formula  symmetry  theory  average bond length from Al to its 6 closest atoms [Å]
Sc₃Al₂N₅  No. 12  DFT-PBEsol  2.110